{"compound": "orthorhombic Sr4NiPtCu2P4", "space_group": "Imm2, no. 44", "system": "biaxially strained by -1% in the (001) plane", "method": "r²SCAN", "maximum first-shell bond length around phosphorus [Å]": 2.450, "out-of-plane strain ε_⊥ for the (001) orientation [%]": 0.637}
{"compound": "hexagonal Pd2Au3In3", "space_group": "P-62m, no. 189", "method": "AM05", "N(E) within ~0.2 eV of E_F [states/eV per atom]": 0.240}
{"compound": "rhombohedral KIrS2", "space_group": "R3m, no. 160", "method": "LDA", "remark": "without LO-TO splitting", "ω_max(Γ) [1/cm]": 362}
{"compound": "CsAuMnTe2", "space_group": "Cmme", "method": "HSE06", "remark": "not the ground state", "max. atomic spin moment m_s [Bohr magnetons]": 4.653}